DFT results

| Compound | System | Method | Remark | Result |
|---|---|---|---|---|
| a-Si3N4 slab terminated by NH2 (4.3 nm⁻²) and NH (4.3 nm⁻²) | reaction NH2* + HCOOH → O2CH* + NH3, in-plane cell area 1.16 nm², pressure of the gas 10 Pa | transition-state theory on ωB97M-V//r2SCAN+rVV10 | not checked against measurements; its edge-sharing tetrahedra may be unusually reactive; one patch of a glass that a learned potential made; the slab has a lower form | activation energy from the local Arrhenius slope for gaseous product desorption at 250 °C 0.18 eV; lg(k_des/s⁻¹) for gaseous product desorption, T = 250 °C 13.0 |
| a-SiO2 slab with 4.1 surface OH per nm² | reaction [C2H3O2]* + HfCpCl3 → Cl* + [C2H3O2]Hf(C5H5)Cl2 (HfCpCl3 = trichloro(cyclopentadienyl)hafnium) at a full inhibitor layer of acetic acid (bound by AcOH + OH* → C2H3O2* + H2O; 3.4 per nm²), in-plane cell area 1.45 nm², pressure of the gas 10 Pa | transition-state theory on ωB97M-V//r2SCAN+rVV10 | not checked against measurements; one patch of a glass that a learned potential made; the slab has a lower form; with estimated vibrations | activation energy from the local Arrhenius slope for gaseous product desorption at 250 °C 1.11 eV; lg(k_des/s⁻¹) for gaseous product desorption, T = 250 °C 9.2 |
| amorphous Al2O3 with 7.2 OH per nm² | reaction O-H* + InCp → O-In* + CpH (InCp = (cyclopentadienyl)indium), 1.11 nm² cell, gas at 10 Pa | transition-state theory on r2SCAN+rVV10 | not checked against measurements; one patch of a glass that a learned potential made; the slab has a lower form | activation energy from the local Arrhenius slope for gaseous product desorption at 250 °C 0.44 eV; log10 of the product desorption prefactor in s⁻¹ (250 °C) 16.3; lg(k_des/s⁻¹) for gaseous product desorption, T = 250 °C 12.1 |
| a-HfO2 slab with 6.7 surface OH per nm² | reaction O-H* + Ru(EtCp)2 → O-Ru(EtCp)* + EtCpH (Ru(EtCp)2 = bis(ethylcyclopentadienyl)ruthenium) at a full inhibitor layer of ethanol (bound by EtOH + OH* → C2H5O* + H2O; 5.9 per nm²), less one molecule per cell,, in-plane cell area 1.19 nm², pressure of the gas 10 Pa | transition-state theory on optB88-vdW//r2SCAN+rVV10 | not checked against measurements; one patch of a glass that a learned potential made; with estimated vibrations | activation energy from the local Arrhenius slope for gaseous product desorption at 250 °C 0.81 eV; lg(k_des/s⁻¹) for gaseous product desorption, T = 250 °C 10.9 |